First-principles data

According to PET-OMAD-S (machine-learned potential), monoclinic Sr2AgCuS4 (C2/m, No. 12) has a lowest ω_opt(Γ) (< 0 if imaginary) of -52.47 cm^-1. According to DD-RSH-CAM+SOC, orthorhombic Mg2CdSe2Te (Cmc21, No. 36) (-1% uniaxial strain along [100]) has a calculated Eg^dir of 3.151 eV. At the DFT (r2SCAN) level, NaCoF6 (R-3) (remark: doubtful: two programs disagree under PBEsol) shows a V/N of 13 Å3/atom. According to DFT (r2SCAN), Nb4VCrMn6 (I4/mmm) has a V/N of 13 Å3/atom. According to DFT (r2SCAN), monoclinic Hg3ZnSe2STe (Cm, No. 8) has a Γ-point frequency of the computational cell's topmost phonon branch of 267.5 cm^-1 and a ΔH_mix relative to Hg3ZnS3Te (R3m) and Hg3ZnSe3Te (R3m) of 2.331 meV per atom. According to DD-PBE0, orthorhombic NbVO5 (Ama2, No. 40) (+3.6% biaxial strain in the (001) plane, other dimensions held) has a calculated bandgap energy of 4.5 eV. According to hybrid DFT (HSE06), hexagonal MnCoGe (+0.8% biaxial strain in the (10-10) plane) has a calculated bandgap energy of 0.0 eV. At the HISS level, β-ZrSi (+2.4% uniaxial strain along [010]) shows a calculated bandgap energy of 0.0 eV. In the lab, unstrained ZrSi (phase not stated) shows a band gap of 0 eV (metallic, no gap).